Computed values

## V₆Rh₅Ir intermetallic [C2/m, no. 12]
r²SCAN results
net spin moment (with spin-orbit coupling): 1.63 μB per formula unit

## Sr₂Ca₃Pt₂ intermetallic [C2/m, no. 12]
r²SCAN results
plasma frequency: 2.23 eV
rms Fermi velocity: 4.04 ×10⁵ m/s
resistivity times mean free path: 42.1 ×10⁻¹⁶ Ω m²
lowest plasma frequency: 1.97 eV
highest plasma frequency: 2.49 eV
resistivity times mean free path along best axis: 35.0 ×10⁻¹⁶ Ω m²